According to DFT-PBE, BaCaLaAsO$_{6}$ in No. 216 (remark: without LO-TO splitting) has a highest zone-center phonon frequency of 733 cm-1.